Cs$_2$VF$_4$ (No. 139) / HSE / largest absolute integrated magnetization in any V atomic sphere: 2.27 μ_B